When ordered Ga$_{0.5}$Al$_{0.5}$Sb [P3m1] is calculated with PBE, the lowest optical phonon at the zone centre (negative if imaginary) is 43.79 cm⁻¹.